With DFT-HSE06, we obtain for ZnRbP [P-6m2, hexagonal] a calculated lowest direct band-gap energy E_dir of 1.498 eV.
Calculations on InLiSSe [I212121, orthorhombic] (-3% uniaxial strain along [100]) with DFT-HSE06 yield a calculated lowest direct band-gap energy E_dir of 2.829 eV.
With DFT-HSE06, we obtain for Sr2ZnNBi [P21/m, monoclinic] a calculated lowest direct band-gap energy E_dir of 0.735 eV.
With DFT-HSE06, we obtain for OsYNaH6 [F-43m, cubic] (at 4 GPa) a calculated lowest direct band-gap energy E_dir of 4.240 eV.